Simulation summary

We ran transition-state theory on r2SCAN+rVV10 (no better than guessing on published processes) on the initial uptake of (ethylcyclopentadienyl)(pyrrolyl)ruthenium with no inhibitor on TiN(111) with a monolayer of O occupying the next N sites and an H:O ratio of 1:3 in that layer, versus amorphous SiO2 with 4.1 OH per nm² (precursor at 10 Pa) (remark: this method missed its lab check on sticking probabilities; first steps on ideal surfaces, not a film's selectivity; one patch of a glass that a learned potential made; the limits are for a further step that takes 1 s or no time; the slab has a lower form; this approach missed its lab check on selectivity; uptake on SiO2 is rough; uptake on oxidised TiN may be too high) and found that its lower limit of log10 of the uptake rate on oxidised TiN over that on SiO2 at 150 °C is -9.0 and its upper limit of the common logarithm of the ratio of the uptake rate on oxidized TiN to that on SiO2 at 150 °C is 7.1.